First-principles data

| compound | system | method | remark | result |
|---|---|---|---|---|
| unsaturated bond on a Si atom bonded to three N atoms, close to the interface of Si3N4 on the polar faces of Al0.25Ga0.75N | 1.0 Å into the amorphous Si3N4 from interface 2, the N face, (000-1), of Al0.25Ga0.75N against Si3N4, total charge 0, reaction: Si-H + HF → Si-F + H2 | HSE06 hybrid DFT | one path at one site in one model; not checked against measurements | forward barrier 1.96 eV; reverse barrier 1.76 eV; reaction energy (final less initial state) 0.20 eV |
| SiO2/Si(110) interface with a nearby oxygen vacancy | 2.6 Å into the amorphous SiO2 from interface 1, total charge 0, reaction: Si-Si + H2 → Si-H + H-Si | r2SCAN+rVV10 | one path at one site in one model; may include a change elsewhere in the stack; not checked against measurements | forward barrier 2.17 eV; reverse barrier 2.92 eV; reaction energy (final less initial state) -0.74 eV |
| a Si dangling bond (backed by three Si) near the interface of HfO2 on Si(001) | 0.7 Å into the Si from interface 2, the lower (001) face of Si against HfO2, total charge 0, reaction: Si-H + H′2 → Si-H′ + HH′ | HISS | one path at one site in one model; the same calculation in HSE06 missed its lab check | forward barrier 1.81 eV; reverse barrier 1.48 eV; reaction energy (final less initial state) 0.33 eV |
| Ga dangling bond with two As and one O back-bond near the Al2O3/cation-terminated In0.5Ga0.5As(001) interface | 0.5 Å into the In0.5Ga0.5As from interface 1, the upper cation-terminated (001) face of In0.5Ga0.5As against Al2O3, total charge 0, reaction: among the atoms of Ga• + HCl, a step that breaks As-In, In-O, O-Al and Cl-H and forms In-O, In-Cl, Ga-H and Al-O | RPBE | one path at one site in one model; a more direct path may be much lower; an end point may not be fully relaxed; the reactants have a lower arrangement; not checked against measurements | forward barrier 0.07 eV |
| •Ge≡O3 defect near the GeO2/Ge(001) interface | 3.7 Å into the amorphous GeO2 from interface 2, total charge 0, reaction: Ge• + HF → Ge-F + H | r2SCAN+rVV10 | one path at one site in one model; not checked against measurements | forward barrier 1.67 eV; reverse barrier 0.38 eV; reaction energy (final less initial state) 1.29 eV |
| an O vacancy near the interface of SiO2 on Si0.5Ge0.5(001) strained to Si | 5.7 Å into the amorphous SiO2 from interface 1, total charge 0, reaction: Si-Si + H2 → Si-H + H-Si | RPBE | one path at one site in one model; the reactants have a lower arrangement; not checked against measurements | forward barrier 1.78 eV; reaction energy (final less initial state) -1.07 eV |
| N vacancy near the interface of SiO2 on the polar faces of Al0.25Ga0.75N | 3.9 Å into the Al0.25Ga0.75N from interface 1, the metal face, (0001), of Al0.25Ga0.75N against SiO2, total charge +2, reaction: H in the N vacancy → the vacancy + H on a nearby anion | HISS | one path at one site in one model; not checked against measurements | forward barrier 2.38 eV |
| Si dangling bond (Si₂Ge back-bonds) near the interface of HfO2/SiO2 with Si0.5Ge0.5(001) strained to the Si lattice | 0.5 Å into the Si0.5Ge0.5 from interface 1, the upper (001) face of Si0.5Ge0.5 against SiO2, total charge +1, reaction: Si-H → bare Si + H in a nearby bond | HISS | one path at one site in one model; a carrier stays in the bands, so the reacting atoms have another charge; the same calculation in HSE06 missed its lab check | forward barrier 2.79 eV |
| O_3≡Si• defect near the interface of SiO2 on the polar faces of 4H-SiC | 4.6 Å into the amorphous SiO2 from interface 1, the Si face, (0001), of 4H-SiC against SiO2, total charge 0, reaction: Si• + H2S → Si-SH + H | RPBE | one path at one site in one model; no saddle lies above both ends; not checked against measurements | forward barrier 0.45 eV; reverse barrier 0.00 eV |
| regular Si-O bond near the interface of SiO2 on relaxed Si0.25Ge0.75(001) | 2.1 Å into the amorphous SiO2 from interface 1, total charge 0, reaction: among the atoms of Si-O + H2, a step that breaks Si-O and H-H and forms Si-H and O-H | r2SCAN meta-GGA | one path at one site in one model; a more direct path may be much lower; not checked against measurements | forward barrier 3.08 eV; reverse barrier 1.17 eV |
| host Hf-O bond close to the interface of an amorphous HfO2 film on amorphous SiO2 | 0.9 Å into the amorphous HfO2 from interface 2, total charge 0, reaction: Hf-O + H2 → Hf-H + H-O | r2SCAN meta-GGA | one path at one site in one model; the bonds that change differ from those named; not checked against measurements | forward barrier 1.38 eV; reverse barrier 0.57 eV; reaction energy (final less initial state) 0.81 eV |
| an N dangling bond (backed by two Si) near the interface of Si3N4 on Si(001) | 1.6 Å into the amorphous Si3N4 from interface 1, total charge +1, reaction: N-H → bare N + H in a nearby bond | HSE06 hybrid DFT | one path at one site in one model; the bonds that change differ from those named; a carrier stays in the bands, so the reacting atoms have another charge; not checked against measurements | forward barrier 2.44 eV |